Task: estimate the PET-OMAD, Reuss's bound at 300 K (on a structure that the potential relaxed and DFT didn't) result for Mg5PbBi2 intermetallic [#166].
Answer: bulk modulus in the Reuss approximation at 300 K computed with a machine-learned force field 35 GPa